First-principles data

ZnO (space group No. 205) / r2SCAN / modulus of rigidity (G): 51 GPa / E: 137 GPa; vs experiment: ZnO (P63mc): Young's modulus = 123.5 GPa (polycrystal, 298 K); ZnO (wurtzite, P63mc): shear modulus = 46.3 GPa (single crystal, 298 K, Hill average from single-crystal constants, ultrasonic pulse)
Nb$_{2}$OTe$_{2}$ (space group No. 11) / PET-MAD, harmonic, on a structure that the potential relaxed and DFT didn't / lowest Γ-point optical phonon frequency from a machine-learned potential (negative if imaginary): 15 cm-1 / ML-potential frequency of the top Gamma-point phonon excluding the LO shift: 811 cm-1 / minimum phonon frequency over cell-doubling q-points with a machine-learned interatomic potential (negative values denote imaginary frequencies): 7 cm-1 / imaginary soft-mode frequency from an ML potential (most negative value, 0 if none): 0 cm-1 / highest phonon wavenumber calculated with a machine-learning force field: 811 cm-1 / average phonon frequency from a machine-learning interatomic potential: 205 cm-1
LiNi$_{5}$CoO$_{8}$ (space group No. 71) / r²SCAN+U / calculated E$_{g}$^dir: 1.73 eV
YInTiO$_{5}$ (space group No. 62) / r2SCAN / density ρ: 5.55 g cm⁻³ / atomisation energy per atom: 6.21 eV atom⁻¹
Li$_{5}$MgSbTe$_{2}$ (space group No. 44) / r²SCAN+rVV10 / modulus of rigidity (G): 22 GPa / E: 53 GPa
Cu$_{4}$IrO$_{4}$ (space group No. 87) / r2SCAN / highest magnetic moment on any atom: 0.68 Bohr magnetons / magnetization: 0.00 T / magnitude of the spin polarisation P at the Fermi energy: 0.00 % / E(lowest non-FM order) − E(FM): -19 meV per magnetic atom
LaSc(BH$_{4}$)$_{6}$ (space group No. 202) / r2SCAN / modulus of rigidity (G): 16 GPa / E: 41 GPa
AgIn$_{6}$Ti$_{16}$Se$_{32}$ (space group No. 160) / r2SCAN / calculated E$_{gap}$ with SO coupling: 0.23 eV
Sc$_{4}$N (space group No. 164) / r2SCAN / highest magnetic moment on any atom: 0.53 Bohr magnetons / magnetization: 0.10 T / magnitude of the spin polarisation P at the Fermi energy: 27 % / E(lowest non-FM order) − E(FM): 9 meV per magnetic atom
YZn4Ge2 (space group Cmc21) / r2SCAN / cell volume per atom: 18.1 Å^3/atom
ScMoN2 (space group R-3m) / r2SCAN / formation energy per atom: -1.24 eV atom⁻¹
BaCu$_{5}$As$_{3}$ (space group No. 63) / r2SCAN / density ρ: 7.29 g cm⁻³ / energy relative to competing phases: 8 meV per atom / atomisation energy per atom: 3.71 eV atom⁻¹ / DOS at the Fermi level: 0.36 per eV per atom
ScBe$_{2}$CN (space group No. 156) / r2SCAN / B$_{0}$: 201 GPa
Fe$_{2}$SiO$_{5}$ (space group No. 141) / r²SCAN+U / largest altermagnetic splitting between spin-up and spin-down bands: 0.55 eV / stabilization energy of the best altermagnetic state over the best non-altermagnetic state: 14.6 meV per magnetic atom
Li$_{6}$Ag$_{4}$Mg$_{5}$Si$_{5}$S$_{20}$ (space group No. 7) / r²SCANh / calculated E$_{gap}$ with SO coupling: 4.12 eV / density ρ: 2.73 g cm⁻³ / energy relative to competing phases: 8 meV per atom
Rb$_{2}$ThIrO$_{6}$ (space group No. 146) / HSE06 / calculated E$_{g}$^dir: 2.14 eV
SrBi$_{3}$ (space group No. 221) / r2SCAN / formation energy per atom: -0.48 eV atom⁻¹
MgV$_{2}$(BO$_{3}$)$_{2}$ (space group No. 58) / r²SCAN+U / B$_{0}$: 145 GPa
Li$_{6}$O$_{2}$(O$_{2}$) (space group No. 10) / r2SCAN / magnetic moment: 0.00 Bohr magnetons per atom
Ti$_{5}$Cu$_{8}$Ga$_{3}$ (space group No. 221) / r2SCAN / highest magnetic moment on any atom: 0.92 Bohr magnetons / magnetization: 0.13 T / magnitude of the spin polarisation P at the Fermi energy: 4 % / E(lowest non-FM order) − E(FM): 24.4 meV per magnetic atom
V6CoP (space group Pm-3) / r2SCAN / modulus of rigidity (G): 104 GPa / E: 268 GPa
VMn$_{4}$B$_{3}$(114) (space group No. 140) / r2SCAN / surface energy σ: 2.61 J m-2
ζ-Ta4C3 (space group R-3m), (10-17) surface / r2SCAN / surface energy σ: 2.16 J m-2
YGe3N3 (space group P-31m) / r2SCAN / formation energy per atom: -0.29 eV atom⁻¹